Calculated properties

## C49 ZrSi2(001), thickness t = 3.7 Å
GGA-PBEsol results
surface energy γ: 1.81 J/m2

## Te-I(0001), thickness t = 17.9 Å
HSE results
electron work function: 5.38 eV
measured: Te (P3121): work function 4.8 eV (approximate value)